Computed values

crystal, symmetry, case, functional, remark, result
MoTe2, -, "sheet, two layers, parallel, Te over a hollow", vdW-DF-cx, doubtful, ionization potential 4.9 eV
LiMgBi, No. 129, -, PBEsol, -, density 5.848 g/cm³; mean distance to the nearest neighbour 2.886 Å; lattice constant a 4.322 Å; lattice constant c 7.304 Å; mean distance from Bi to its 9 nearest neighbours 2.984 Å
Cs₂Ca₂Br₃Cl₃, No. 187, 1 + 1 superlattice, BLYP, doubtful: it includes the strain energy of another functional's geometry, formation energy -2.4 eV per atom
HfZr₂MoC₂N₂, No. 8, 1 + 1 superlattice, MACE-MPA-0 (machine-learned potential), -, elastic Debye temperature 483.7 K